Calculated properties

2H-AlP by PBE+D3 => cell volume per atom 20.9 Å³ per atom
alpha-MoSi2 [I4/mmm], (001) face, 11.7 Å slab by PBE (remark: doubtful: it includes the strain energy of another functional's geometry) => surface energy σ 2.34 J m-2
Heusler MnCo2Si [Fm-3m], (110) surface, 3.9 Å film by PBE (remark: doubtful: it includes the strain energy of another functional's geometry) => surface energy σ 2.09 J m-2
PbSc2SnO6 [R3] by HSE06 => calculated energy gap 3.53 eV
ordered Sn0.25Si0.75O2 [Immm], neutral silicon vacancy (V_Si) (site 1 of 2), pure-element reservoirs, 36-atom supercell by TPSS (remark: doubtful: it includes the strain energy of another functional's geometry) => defect formation enthalpy ΔHf 13.82 eV
AuCu2I3 [P3m1], neutral iodine vacancy (V_I) (site 3 of 6), pure-element reservoirs, 36-atom supercell by PBEsol => defect formation enthalpy ΔHf 3.17 eV
WSSe [P-3m1], isolated sheet, 2 monolayers by PBE+D3(BJ) => cleavage energy 0.62 J m-2
AlB3P4 [P-43m] by MACE-MPA-0 (machine-learned potential) => ΔE_mix vs. F-43m AlP and F-43m BP 244.7 meV per atom
MgGeCSe [Pmm2] by PBE+D3 (remark: doubtful: the gap is so narrow that the bands may be inverted) => reciprocal of the direction-averaged inverse hole effective mass 0.591 m₀
La8O4SeS7 [Pm] by PBEsol => electron effective mass 0.65 m₀
GeCN2O [Cc] by PBE+D3(BJ) => electron effective mass 0.69 m₀
ordered AlP0.4As0.6 [R3m], zinc substitutional on aluminum (Zn_Al) (site 3 of 5), 1 out of 15 by r²SCAN => lattice parameter a 3.945 Å, c lattice constant 48.60 Å, average of the 4 shortest interatomic distances from the doping site 2.424 Å, atomic volume change ΔΩ/Ω0 -0.189 %
TaCu [R-3m], (11-20) face, 8.3 Å slab by PBEsol (remark: doubtful) => N(E) within ~0.2 eV of EF 0.864 states/eV per atom
triclinic Mn4Al11, molybdenum substitutional on manganese (Mo_Mn) (site 1 of 2), 1 out of 8 by PBE (remark: doubtful: the moment doesn't fit the electron count, so bands are partly filled on this k-mesh) => calculated energy gap between occupied and unoccupied states 0.000 eV
Zn2PBr [P3m1] by PBE+D3(BJ) => calculated energy gap 0.00 eV
Li2MgBi [P4/mmm] by PET-OMat-S (machine-learned potential) (remark: doubtful: the cell and its end members may not have kept one structure) => ΔE_mix vs. P4/mmm LiBi and P4/mmm LiMg -122.0 meV per atom
SrAg2Si2 [I4/mmm], (100) face, 4.3 Å slab by PBEsol => WF 3.33 eV
ordered W0.5Mo0.5O3 [Pmn2_1] by LDA (remark: doubtful: it includes the strain energy of another functional's geometry) => formation energy from the elements -2.29 eV/atom
ScTaC2 [R-3m], neutral antisite tantalum on the scandium sublattice (Ta_Sc), 28-atom simulation cell by PBE => N(E) within ~0.4 eV of EF 0.180 states/eV per atom
W2MoS4Se2, iron substitutional on tungsten (Fe_W) (next to 6 S) in a sheet, 16.7% Fe doping by PBEsol (remark: doubtful: the moment doesn't fit the electron count, so bands are partly filled on this k-mesh) => total spin moment ms of the cell 1.791 μB, maximum local spin moment 1.065 μB
AlBN2, slab model of the (11-20) surface, approximately 7 Å thick, with P on the outermost N sites by PBE+D3(BJ) => calculated energy gap 1.71 eV
VWN2 [Imm2], (100) face, 5.6 Å slab by r²SCAN => calculated energy gap 0.00 eV
ordered InP0.5As0.5 [P3m1], silicon substitutional on arsenic (Si_As) (site 3 of 3), 16.7% Si doping by PBEsol => calculated energy gap between occupied and unoccupied states 0.000 eV
epsilon-GaTe [P-6m2], sheet, 3 layers by PBEsol+D3 => E_vac − E_CBM 4.00 eV